First-principles data

Crystal & Symmetry & Method & Result \\
\hline
Ag4SnGe3P4H12I12 & P1 & a search for surface states (r2SCAN) & theoretical total extent of surface states into the band gap 0.00 eV; theoretical extent of occupied surface states into the band gap 0.00 eV; theoretical band gap narrowing due to unoccupied surface states 0.00 eV \\
LaB2C(210) & Pmma & r2SCAN meta-GGA & workfunction 2.8 eV \\
Cs2RbBi2Ta3O12 & Cm & r2SCAN+rVV10 & volume 16 Å³ per atom \\
Mg2Cd3TeS4 & I-4m2 & r2SCAN+rVV10 & theoretical bandgap energy 1.3 eV \\